crystal, system, theory, remark, "lg(k_f/s⁻¹), ZPE-corrected, at 125 °C", "lg(k_f/s⁻¹), ZPE-corrected, at 400 °C", log10 of the ZPE-corrected reverse rate constant in s⁻¹ at 125 °C, log10 of the ZPE-corrected reverse rate constant in s⁻¹ at 400 °C
oxygen atom at a regular site near the amorphous Al2O3/amorphous InGaZn4O7 interface, "3.0 Å into the amorphous Al2O3 from interface 1, total charge +1, reaction: O-H → H on another O, sought towards the channel's middle", r2SCAN + transition-state theory with a kT/h prefactor, one path at one site in one model; not checked against measurements, 8.9, 10.7, -7.6, 1.0
ordinary C–C bond in the vicinity of the interface of SiO2 with the polar surfaces of 4H-SiC (model 4), "1.1 Å into the 4H-SiC from interface 1, the Si face, (0001), of 4H-SiC against SiO2, total charge 0, reaction: C-C + NH3 → C-NH2 + H-C", r2SCAN + transition-state theory with a kT/h prefactor, one path at one site in one model; not checked against measurements, -26.8, -10.3, -10.4, -0.7